First-principles data

crystal, symmetry, system, method, remark, ¹⁷⁷Hf isotropic hyperfine parameter a_iso [MHz], axial hyperfine constant b of hafnium-177 with A∥ = a + 2b [MHz]
monoclinic hafnium(IV) oxide, "P2_1/c, #14", "V_O–F_O complex, charge 0, spin 1/2, on the O site with 4 Hf at a mean 2.20 Å and the O site with 3 Hf at a mean 2.08 Å, about C1 symmetry, nucleus: Hf with 6 O at 2.03 to 2.28 Å, 3.28 Å from the atom with the most spin", DD-PBE0 on HSE06 geometries, "hardly checked against measurements for such a metal; the orbital term is left out, and may be large; the isotropic part lacks core polarization", -3.46, -2.80
HfZrO4, Pc, "Fe on Hf's site, polar orthorhombic phase, Hf and Zr in alternate (001) planes, charge 0, spin 3, about C1 symmetry, nucleus: Hf with 7 O at 2.02 to 2.31 Å, 4.0 Å from the atom with the most spin", r2SCAN on HSE06 geometries, "hardly checked against measurements for such a metal; a lower, rearranged state exists; the isotropic part lacks core polarization", -1.92, 0.04